Computed values

NiCu in Amm2
functional: r2SCAN meta-GGA
volume: 10.9 Å³/atom